compound  case  theory  remark  smallest of the three pseudocubic lattice parameters [Å]  middle pseudocubic lattice parameter [Å]  pseudocubic long-axis length [Å]
m-phase ZrO2 (P21/c) containing lanthanum at 3.12% and niobium at 3.12% of all cations  stress-free, one quasi-random Zr30LaNbO64 cell  PBEsol  not checked against measurements  5.142  5.225  5.300
Al:HfO2 in the antipolar Pbca phase, 18.8 cation% Al, with compensating V_O on 4.69% of O sites  stress-free, one quasi-random Hf26Al6O61 cell  PBEsol  not checked against measurements  5.002  5.003  5.137
tetragonal (P42/nmc) ZrO2 co-doped with 3.12 at.% Sc and 3.12 at.% V (cation basis)  stress-free, one quasi-random Zr30ScVO64 cell  HSE06  not checked against measurements  5.073  5.075  5.195
polar orthorhombic (Pca21) HfO2 with Mg on 3.12% of the cation sites and compensating vacancies on 1.56% of the O sites  clamped to the polar phase's (001) plane at +3% biaxial strain, in its own lowest orientation, one quasi-random Hf31MgO63 cell  PBEsol  not checked against measurements  4.931  5.166  5.377
m-phase ZrO2 (P21/c) containing magnesium at 3.12% and tungsten at 3.12% of all cations  stress-free, one quasi-random Zr30MgWO64 cell  LDA  not checked against measurements  5.075  5.168  5.230
polar o-ZrO2 with 6.25% of the cations replaced by Si  clamped to the polar phase's (001) plane at -1% biaxial strain, in its own lowest orientation, one quasi-random Zr30Si2O64 cell  PBEsol  not checked against measurements  4.988  5.081  5.237
m-phase ZrO2 (P21/c) containing lanthanum at 12.5% and tantalum at 12.5% of all cations  stress-free, one quasi-random Zr24La4Ta4O64 cell  PBEsol  not checked against measurements  5.174  5.278  5.315
Al:Hf0.5Zr0.5O2 in the antipolar Pbca phase, 12.5 cation% Al, with compensating V_O on 3.12% of O sites  stress-free, one quasi-random Hf14Zr14Al4O62 cell  LDA  not checked against measurements  4.937  4.986  5.134
antipolar orthorhombic (Pbca) HfO2 with La on 3.12% of the cation sites, Gd on 3.12% of the cation sites and compensating vacancies on 1.56% of the O sites  stress-free, one quasi-random Hf30LaGdO63 cell  PBEsol  not checked against measurements  5.011  5.082  5.241
monoclinic P21/c Hf0.5Zr0.5O2 doped with 6.25% Ge on the cation sites  clamped to the polar phase's (001) plane at -2% biaxial strain, in its own lowest orientation, one quasi-random Hf15Zr15Ge2O64 cell  PBEsol  not checked against measurements  4.914  5.162  5.349
Y-doped m-ZrO2 (space group P21/c), 6.25 cat.% Y, with 1.56% compensating and 1.56% uncompensated vacancies on the O sites  stress-free, one quasi-random Zr30Y2O62 cell  r2SCAN  not checked against measurements  5.187  5.222  5.353
polar orthorhombic (Pca21) HfO2 with Ca on 3.12% of the cation sites and compensating vacancies on 1.56% of the O sites  clamped to the polar phase's (001) plane at +1% biaxial strain, in its own lowest orientation, one quasi-random Hf31CaO63 cell  r2SCAN+rVV10  not checked against measurements  5.000  5.071  5.288